Compound, Symmetry, Case, measured, Theory, Remark, Result
Al₁₅Ag₁₆SbSe₈S₂₄, P1, -, -, r2SCANh, -, calculated band gap 2.4 eV
Ge₃TeSe₂, P3m1, -, -, HSE06+D3, -, mean atomic volume 24 Å³ per atom
TiCa₄N₄, P-1, (-113) surface, -, DFT-r2SCAN, -, E_vac − E_VBM 2.9 eV
PKU-5 (Al4B6O15), -, -, -, DFT-HSE06, -, magnetic moment per atom 0.0 μ_B/atom
ZnNdAsO, P4/nmm, -, -, DFT-HSE06, -, heat of formation -1.9 eV atom⁻¹
Mg₇Ba₂, R-3m, -, -, r2SCAN+rVV10, -, magnetic moment per atom 0.0 μ_B/atom
ScAg₈As₇Se₁₆, P-1, -, -, r2SCANh, -, mean atomic volume 22 Å³ per atom
GaCd₂AgO₄, I-42m, -, -, DFT-r2SCAN, -, mean atomic volume 15 Å³ per atom
Cu2Nb8O21, C2/m, interstitial H, -, "r2SCAN, against HSE06's band edges", -, donor ionization energy ΔED from the conduction band edge 0.23 eV; energy separation between the deepest defect level and the nearest band edge 0.23 eV; EA − EV 2.02 eV; formation energy of H_i⁺ at the VBM -0.39 eV
ZnBe₃Ti₂, P6₃/mmc, (10-10) surface, -, DFT-r2SCAN, -, vacuum work function 3.8 eV
ScP3O9, P-1, -, -, DFT-r2SCAN, -, energy gain upon hole self-trapping 1.17 eV; hole polaron level depth (ε_pol − E_VBM) 2.81 eV
IrMg₂O₄, C222₁, (101) surface, -, DFT-r2SCAN, -, surface energy 1.7 J m⁻²
IrFeEr, Imma, -, -, DFT-r2SCAN, -, ρ 13.62 g/cm3; energy relative to the most stable decomposition products 9 meV/atom; N(EF) 0.52 per eV per atom
Al₃₁MoSb₈As₂₄, Cm, -, -, r2SCAN+rVV10, -, mean atomic volume 24 Å³ per atom
Cr₇AlNd₈O₂₄, P-1, (021) surface, -, r2SCAN+U, -, surface energy 1.6 J m⁻²
Zn₂Ca, P6₃/mmc, -, -, DFT-r2SCAN, -, bulk modulus K 55 GPa
corundum-type Ti2O3, R-3c, (0001) surface, "Ti2O3 (R-3c): work function = 3.9 eV (single crystal, (10-12) face, UHV cleaved)", DFT-r2SCAN, -, vacuum work function 3.4 eV
Pb₃₁KSe₃₂, Pm-3m, -, -, r2SCAN+rVV10, -, bulk modulus K 54 GPa
Li23AgNb8O32, Cm, -, -, DFT-HSE06, -, calculated band gap 4.2 eV
Al₆Ge₅, R-3c, -, -, r2SCANh, -, heat of formation 0.0 eV atom⁻¹
TaCuK₂Se₄, Fddd, (001) surface, -, DFT-r2SCAN, -, surface energy 0.1 J m⁻²
MoTl₂F₅, C2/c, -, -, r2SCAN+U, -, maximum local moment m_max 1.73 Bohr magnetons; magnetization 0.00 T; E(lowest non-FM order) − E(FM) -4 meV per magnetic atom
CuYBaS₃, Cmcm, (130) surface, -, DFT-r2SCAN, -, E_vac − E_VBM 4.0 eV
ordered In₀.₇₅Al₀.₂₅N, Cm, -, -, r2SCANh, -, mean atomic volume 14 Å³ per atom
HfTiSb, I4/mmm, (001) surface, -, DFT-r2SCAN, "on (001), with the saddle 0.08 eV below the gas", r2SCAN E_act for surface dissociation of H₂O (gas-phase initial state) 0.00 eV
BaPt, P63/mmc, -, -, DFT-r2SCAN, -, bulk modulus K 55 GPa
KZnP, P63/mmc, -, -, DFT-HSE06, -, calculated band gap 1.8 eV
Cr₂MgF₁₂, P-1, -, -, r2SCAN+U+rVV10, -, ρ 3.35 g/cm3; energy relative to the most stable decomposition products -3 meV/atom
mullite-type Al₅O₉B, -, -, -, DFT-HSE06, -, calculated band gap 6.8 eV
Sc2Zr3N4, C2/m, (101) surface, -, DFT-r2SCAN, -, vacuum work function 2.9 eV
GaRbTe₂, I4/mcm, -, -, DFT-HSE06, -, calculated direct band gap 1.96 eV; calculated band gap with SOC 1.39 eV; ρ 4.84 g/cm3; energy relative to the most stable decomposition products 26 meV/atom
Ti4ZnAl5, P4/m, -, -, DFT-r2SCAN, -, mean atomic volume 16 Å³ per atom